compound  space group  functional  unscreened free-carrier plasma energy ħω_p [eV]  lowest plasmon excitation energy [eV]  solar absorptance αs (opaque) [%]  luminous transmittance of a 10 nm thick film [%]  mean ε2 over 800–2500 nm (interband only, no Drude term)
ZrRhZnIn  F-43m  DFT-r2SCAN  1.94  13.75  45  23  25